In(001) slab (space group I4/mmm), 6.8 Å slab
functional: PBEsol
remark: doubtful: the k-mesh, or the interpolation on it, may be too coarse
specific surface energy: 0.48 J m⁻²
measured: In (I4/mmm): mean surface energy 0.63 J/m² (generally measured just below melting point)

galena (PbS) (space group Fm3̄m), (001) surface plane, 5.9 Å slab
functional: LDA
specific surface energy: 0.32 J m⁻²

In5P3As2 (space group R3m), (11-20) surface, 6.3 Å film
functional: PBEsol+D3(BJ)
remark: doubtful: it includes the strain energy of another functional's geometry
specific surface energy: 0.91 J m⁻²

TaAsP(100) slab (space group C2/m), 11.9 Å slab
functional: PET-OMat-S (machine-learned potential)
specific surface energy: 1.30 J m⁻²

CoPd (space group P63/mmc), (10-10) surface, 6.9 Å film
functional: PBEsol
specific surface energy: 1.83 J m⁻²

WCu intermetallic (space group P4/mmm), (110) surface plane, 11.2 Å slab
functional: PBEsol
remark: doubtful: it includes the strain energy of another functional's geometry
specific surface energy: 2.86 J m⁻²

cubic Na₃SbSe₄(001) slab (space group I4̄3m), 14.8 Å slab
functional: PBE
remark: doubtful: it includes the strain energy of another functional's geometry
specific surface energy: 0.16 J m⁻²

Ni2Ga3 (space group P-3m1), (0001) surface, 4.9 Å film
functional: PBEsol
remark: doubtful: it includes the strain energy of another functional's geometry
specific surface energy: 1.52 J m⁻²

Co₃Cu intermetallic (space group I4/mmm), (100) surface plane, 5.2 Å slab
functional: PBEsol
specific surface energy: 2.62 J m⁻²

Li2Ag5 (space group C2/m), (100) surface, 4.9 Å film
functional: PBEsol
specific surface energy: 1.14 J m⁻²

scandium indium yttrium nitride (Sc₂InY₂N₅) (space group Immm), (010) surface plane, 4.7 Å slab
functional: LDA
remark: doubtful: it includes the strain energy of another functional's geometry
specific surface energy: 1.23 J m⁻²

beta-Si₃N₄(0001) slab (space group P6₃/m), 5.8 Å slab
functional: PW91
remark: doubtful: it includes the strain energy of another functional's geometry
specific surface energy: 2.61 J m⁻²
measured: Si3N4 (phase not stated): mean surface energy 1.8 J/m² (clean powder)